Calculated properties

HfCl4 adsorbed on α-cristobalite SiO2(101) surface with a single-silanol density of 4.9 nm⁻² (supercell area of 1.63 nm²) was studied in transition-state theory on HSE06-D3(BJ)//r²SCAN+rVV10 (remark: not checked against measurements), where its activation energy of non-dissociative desorption at 250 °C (Arrhenius) equals 1.13 eV, its log10 of the molecular desorption rate constant in s⁻¹ at 150 °C equals 4.4, its log10 of the molecular desorption rate constant in s⁻¹ at 250 °C equals 7.0, its log10 of the molecular desorption rate constant in s⁻¹ at 350 °C equals 8.7 and its log10 of the molecular desorption rate constant in s⁻¹ at 450 °C equals 10.0.